## Nb2C in P-3m1, S substituting for C, 25% S
PW91 results
average DOS within approximately ±0.4 eV of the Fermi level: 0.534 states/eV per atom

## Zr₆CN₅ in No. 10, point defect O_{N} (site 3 of 3), sublattice concentration 1/10
PBEsol results
average DOS within approximately ±0.4 eV of the Fermi level: 0.306 states/eV per atom

## YIn3N4 in Pm-3m, C substituting for N (next to 6 In), 25% C
WC results
average DOS within approximately ±0.4 eV of the Fermi level: 0.376 states/eV per atom

## LuNi₂B₂C in No. 139, point defect Al_{Ni}, 25% Al-doped
rSCAN results
average DOS within approximately ±0.4 eV of the Fermi level: 0.319 states/eV per atom

## SnPtSe₄ in No. 164, point defect Al_{Sn}, sublattice concentration 1/4
optB88-vdW results
average DOS within approximately ±0.4 eV of the Fermi level: 0.206 states/eV per atom

## AlVC₂ in No. 156, point defect Zn_{Al} (4-fold site), +2% biaxial strain in the (0001) plane (indexed on the ordered cell), 25% Zn doping
PBEsol results
average DOS within approximately ±0.4 eV of the Fermi level: 0.375 states/eV per atom

## W₂MoCrN₄ in No. 164, point defect S_{N} (next to 3 Cr and 3 W), sublattice concentration 1/16
LAK results
remark: doubtful
average DOS within approximately ±0.4 eV of the Fermi level: 0.451 states/eV per atom

## TaW in No. 10
LDA results
average DOS within approximately ±0.4 eV of the Fermi level: 0.740 states/eV per atom

## WMoN2 in P3m1, B substituting for N (site 4 of 4), 1 in 16
LDA results
average DOS within approximately ±0.4 eV of the Fermi level: 0.337 states/eV per atom

## ScTaSe₂Te₂ in No. 156, point defect Bi_{Te} (next to 3 Ta), 25% Bi-doped
PBE+rVV10L results
average DOS within approximately ±0.4 eV of the Fermi level: 0.522 states/eV per atom

## SnSi₃Ge₂C₂ in No. 8
PBEsol results
average DOS within approximately ±0.4 eV of the Fermi level: 0.169 states/eV per atom

## NbWS₄ in No. 187, point defect Br_{S} (next to 3 W), sublattice concentration 1/16
optB88-vdW results
average DOS within approximately ±0.4 eV of the Fermi level: 0.367 states/eV per atom

## Be in P63/mmc
PBEsol results
average DOS within approximately ±0.4 eV of the Fermi level: 0.066 states/eV per atom
direction-averaged Drude plasma frequency: 5.662 eV
intraband plasma energy for polarisation parallel to the basal plane: 6.058 eV
c-axis Drude plasma frequency: 4.772 eV
direction-averaged ρλ: 19.44 10⁻¹⁶ Ω m²
in-plane ρλ product: 17.45 10⁻¹⁶ Ω m²

## VMoGe₄ in No. 11
PBEsol results
average DOS within approximately ±0.4 eV of the Fermi level: 0.446 states/eV per atom

## LaCu2Ge2 in I4/mmm, Au substituting for Cu, 1 in 10
r2SCAN results
average DOS within approximately ±0.4 eV of the Fermi level: 0.262 states/eV per atom

## Sn₆Ge₃Si₅ in No. 1, point defect Al_{Sn} (site 5 of 6), sublattice concentration 1/12
LDA results
remark: doubtful
average DOS within approximately ±0.4 eV of the Fermi level: 0.110 states/eV per atom

## BaHfGe₂Cl in No. 9
PBEsol results
average DOS within approximately ±0.4 eV of the Fermi level: 0.391 states/eV per atom

## B1 VC, point defect Nb_{V}, sublattice concentration 1/16
LAK results
average DOS within approximately ±0.4 eV of the Fermi level: 0.515 states/eV per atom

## In₄Te₃ in No. 166, point defect V_{In}⁰ (next to 3 In and 3 Te), periodic cell with 28 atoms
r2SCAN+D4 results
average DOS within approximately ±0.4 eV of the Fermi level: 0.405 states/eV per atom

## W₂CuAl₅ in No. 65, +1.6% biaxial strain in the (110) plane
BLYP results
average DOS within approximately ±0.4 eV of the Fermi level: 0.178 states/eV per atom

## W₃MoSi₈ in No. 10, point defect As_{Si} (site 1 of 4), 6.25% As-doped
r2SCAN results
average DOS within approximately ±0.4 eV of the Fermi level: 0.159 states/eV per atom

## NiS in No. 166, point defect Bi_{Ni}, sublattice concentration 1/14
PW91 results
average DOS within approximately ±0.4 eV of the Fermi level: 0.685 states/eV per atom
M_tot per cell: 0.005 μ_B
largest single-site spin moment (m_max): 0.002 μ_B

## In₂Ga₄AsSb₅ in No. 6, point defect V_{Sb}⁰ (site 2 of 5), periodic cell with 24 atoms
r2SCAN results
average DOS within approximately ±0.4 eV of the Fermi level: 0.147 states/eV per atom

## MoVS₄ in No. 187, neutral native vanadium interstitial, periodic cell with 24 atoms
LDA results
average DOS within approximately ±0.4 eV of the Fermi level: 0.404 states/eV per atom
spin polarization P close to the Fermi level: 24.56 %
M_tot per cell: 1.161 μ_B
largest single-site spin moment (m_max): 0.820 μ_B